r2SCAN+rVV10 run on La2InGaSe5 (Cmc21, orthorhombic) finished: volume = 28.1 Å³/atom
r2SCAN+U run on Np2PuF11 (Ibam, orthorhombic) finished: magnetisation = 0.52 T
r2SCAN meta-GGA run on Li2SrSiO4 (P3121, trigonal) finished: mean electron mass = 0.67 m_e
r2SCAN meta-GGA run on Rb2YBiO4 (P2/m, monoclinic) finished: distance to the next valence band = 1.59 eV
r2SCAN+rVV10 run on GeO2N (P2/m, monoclinic) finished: mean electron mass = 0.62 m_e
r2SCAN+U run on Sc2HfVO6 (R3) finished: nearest neighbours (Hf–O) = 2.04 Å, nearest neighbours (Sc–O) = 2.04 Å, nearest neighbours (V–O) = 2.16 Å
r2SCAN meta-GGA run on MgMnInS4 (Imma) finished: magnetisation = 0.32 T, spin polarisation at Fermi level = 100 %
r2SCAN meta-GGA run on Pa2Am4O11 (C2, monoclinic) finished: net moment = 1.41 μB/atom